the reaction Zn(C2H5)(acac)* → Zn(acac)* + C2H5* on Ru(0001), acac: acetylacetonate | optB88-vdW//rev-vdW-DF2 (remark: the same calculation in rev-vdW-DF2 missed its lab check) | intrinsic activation energy of the surface step, from the adsorbed reactant: 0.28 eV | energy of the activated complex relative to the reactant in the gas phase: -2.18 eV
CH3CHC* dissociation to CH2CHC* + H* at the (110) surface of molybdenum | r2SCAN+rVV10//rev-vdW-DF2 (remark: the same calculation in rev-vdW-DF2 missed its lab check) | intrinsic activation energy of the surface step, from the adsorbed reactant: 0.32 eV